{"formula": "ordered Hf0.25Ti0.75O2", "sg": "P-4m2", "xc": "DFT-PBE", "formation energy from the elements [eV/atom]": -3.18}
{"formula": "Ag3Pt", "sg": "P2/m", "xc": "LAK", "density of states within about 0.2 eV of the Fermi energy [states/eV per atom]": 0.304, "⟨v_F⟩ [10⁵ m/s]": 9.300}